Calculations on PtPd2In (space group P4/mmm, tetragonal) with PET-OMAD-S (machine-learned potential) yield a mean atomic volume of 16 A^3/atom.
With PET-OMat-S+D3(BJ) (machine-learned potential), we obtain for CsKRbIrH6 (space group F-43m, cubic) a mean atomic volume of 16 A^3/atom.
Calculations on SnPbGe2Te6 (space group P312, trigonal) with vdW-DF3-opt2 yield a mean atomic volume of 32 A^3/atom.
Calculations on CdZrZn2 (space group P4/mmm) with PET-MAD-S 1.6 (machine-learned potential) (remark: doubtful: it relaxed to a cell whose proportions differ from the given one's by over 8%) yield a mean atomic volume of 18 A^3/atom.